Computed values

Q: What does DFT-HSE06 give for a nearest-neighbor Al_B–C_B pair in hexagonal BN (at the measured lattice, charge 0, spin 1/2, about C1 symmetry, nucleus: B with 3 N at 1.41 to 1.49 Å, 2.58 Å from the atom with the most spin)?
A: The ¹¹B quadrupolar coupling constant CQ is 3.39 MHz, the asymmetry parameter η is 0.20, the Voronoi atomic spin population ρ is 0.041 electrons, the net s-electron spin within the atom's projector augmented-wave sphere is 0.002 electrons and the PAW-sphere p spin population of the atom is 0.022 electrons.